First-principles data

diamond cubic Si in Fd-3m, Pt on Si's site next to Se on Si's site, in its lowest form at each charge
functional: HSE06 hybrid DFT
remark: the spin is unsure
transition level above valence band (+1/0): 0.71 eV
pressure coefficient of the transition level's height above the valence band (+1/0): -4 meV/GPa
pressure coefficient of the transition level's depth below the conduction band (+1/0): -14 meV/GPa

parallel bilayer of GaSe-type InTe sliding from AbbA BccB to AbbA CaaC stacking, stacking written from the bottom layer up, anion sites capitalized
functional: optB86b-vdW
remark: the same calculation in r2SCAN+rVV10 missed its lab check; sensitive to the choice of valence shells
width of a shear domain wall (Frenkel-Kontorova model): 3.17 nm